DFT results

* monoclinic strontium monoaluminate, -1% biaxial strain in the (010) plane: TM median energy of optical transitions 10.69 eV
* Cs2Ba2PAs in P4mm: DFT-PBEsol median energy of optical transitions 3.209 eV, mh* (harmonic average over directions) 0.966 m0
* LaHfSbO6 in P312, +1% biaxial strain in the (11-20) plane: DFT-r2SCAN median energy of optical transitions 9.364 eV, total energy per atom referenced to zero strain 1.530 meV atom⁻¹, mean in-plane stress σ∥ (positive = tensile) 1.920 GPa
* Ca2YSbO6 in Fm-3m: DFT-r2SCAN median energy of optical transitions 9.240 eV
* hexagonal strontium nickelate in P6_3/mmc: DFT-r2SCAN median energy of optical transitions 3.472 eV
* PbN3Br in P2_1/m: G0W0+BSE median energy of optical transitions 5.690 eV
* K2GeBr6 in I4/m: DFT-r2SCAN median energy of optical transitions 7.732 eV
* ZrSnSi2O8 in I-4, +1.5% biaxial strain in the (001) plane: DFT-PBEsol median energy of optical transitions 8.995 eV, total energy per atom referenced to zero strain 5.792 meV atom⁻¹, mean in-plane stress σ∥ (positive = tensile) 6.493 GPa